Simulation summary

[r²SCAN+D3(BJ)] C₄F₆ in #166 (remark: doubtful): electron effective mass = 8.45 electron masses
[GGA-PBEsol] Lu₈O₈H₇F in #160: electron effective mass = 0.84 electron masses
[r²SCAN] N in #71, 1.5 GPa: electron effective mass = 1.79 electron masses
[HSE06] Na₂SrSe₂ in #164, (112̄0) biaxial strain, ε = +1%: electron effective mass = 0.24 electron masses
[r²SCAN] CuCd₂InS₄ in #8 (remark: doubtful: the gap is so narrow that the bands may be inverted): electron effective mass = 0.09 electron masses
[r²SCAN+D3(BJ)] COTe in R3m, at 1 GPa: electron effective mass = 0.91 electron masses
[HSE06] zinc-blende CdS, +3% [110] uniaxial strain: electron effective mass = 0.17 electron masses; vs observed: unstrained CdS (hexagonal, P63mc): electron mass = 0.21 m_e
[r²SCAN] Cs₂SeS₂ in #36: electron effective mass = 0.62 electron masses